Computed values

Within r²SCAN shifted to the HSE06 gap with spin–orbit coupling, AgBr4Cu2Tl [I222] is found to have a static index of refraction (electronic only) of 2.12, an optical dielectric constant of 4.50, a RI at 589 nm of 2.21, a long-wavelength birefringence of 0.060, a birefringence at 589 nm of 0.053 and an Abbe's number of 16. Within r²SCAN+rVV10 shifted to the HSE06 gap, FI2La [P63/mmc] is found to have a static index of refraction (electronic only) of 2.09, an optical dielectric constant of 4.35, a RI at 589 nm of 2.16, a long-wavelength birefringence of 0.060, a birefringence at 589 nm of 0.068 and an Abbe's number of 19. NaTPB (C24H20BNa) [I-42m] was studied in r²SCAN+rVV10 shifted to the HSE06 gap, where its static index of refraction (electronic only) equals 1.78, its optical dielectric constant equals 3.16, its RI at 589 nm equals 1.83, its long-wavelength birefringence equals 0.134, its birefringence at 589 nm equals 0.152 and its Abbe's number equals 22. C6H6NO8PrS [P-1] was studied in r²SCAN+rVV10 shifted to the HSE06 gap, where its static index of refraction (electronic only) equals 1.78, its optical dielectric constant equals 3.16, its RI at 589 nm equals 1.83, its long-wavelength birefringence equals 0.338, its birefringence at 589 nm equals 0.409 and its Abbe's number equals 20. AlCa2MoO6 [P21/c] was studied in r²SCAN+U shifted to the HSE06 gap, where its static index of refraction (electronic only) equals 2.24, its optical dielectric constant equals 5.03, its RI at 589 nm equals 2.02, its long-wavelength birefringence equals 0.039, its birefringence at 589 nm equals 0.107 and its E_onset (direct absorption, α = 1/μm) equals 1.74 eV. Within r²SCAN+rVV10 shifted to the HSE06 gap, Br6KNa2Tl3 [C2/m] is found to have a static index of refraction (electronic only) of 1.95, an optical dielectric constant of 3.78, a RI at 589 nm of 2.01, a long-wavelength birefringence of 0.046, a birefringence at 589 nm of 0.055 and an Abbe's number of 20. MgSeTeZn [R3m] was studied in r²SCAN+rVV10 shifted to the HSE06 gap, where its static index of refraction (electronic only) equals 2.41, its optical dielectric constant equals 5.82, its RI at 589 nm equals 2.58, its long-wavelength birefringence equals 0.053, its birefringence at 589 nm equals 0.090 and its E_onset (direct absorption, α = 1/μm) equals 2.61 eV. Br8KSr2Y [P2/m] was studied in r²SCAN+rVV10 shifted to the HSE06 gap, where its static index of refraction (electronic only) equals 1.73, its optical dielectric constant equals 3.01, its RI at 589 nm equals 1.77, its long-wavelength birefringence equals 0.027, its birefringence at 589 nm equals 0.029 and its Abbe's number equals 32. CrInLa3S7 [P1] was studied in r²SCAN shifted to the HSE06 gap, where its static index of refraction (electronic only) equals 2.44, its optical dielectric constant equals 5.97, its RI at 589 nm equals 2.60, its long-wavelength birefringence equals 0.057, its birefringence at 589 nm equals 0.114 and its E_onset (direct absorption, α = 1/μm) equals 2.23 eV. AgClCs2F8 [Immm] was studied in r²SCAN shifted to the HSE06 gap, where its static index of refraction (electronic only) equals 1.68, its optical dielectric constant equals 2.81, its RI at 589 nm equals 1.71, its long-wavelength birefringence equals 0.350, its birefringence at 589 nm equals 0.390 and its Abbe's number equals 28. Within r²SCAN+rVV10 shifted to the HSE06 gap, BrClHNa [Cm] is found to have a static index of refraction (electronic only) of 1.67, an optical dielectric constant of 2.80, a RI at 589 nm of 1.70, a long-wavelength birefringence of 0.289, a birefringence at 589 nm of 0.314 and an Abbe's number of 36. Within r²SCAN+rVV10 shifted to the HSE06 gap, USn2Se4 [Pbam] is found to have a static index of refraction (electronic only) of 2.86, an optical dielectric constant of 8.17, a RI at 589 nm of 3.25, a long-wavelength birefringence of 0.191, a birefringence at 589 nm of 0.403 and an E_onset (direct absorption, α = 1/μm) of 1.77 eV.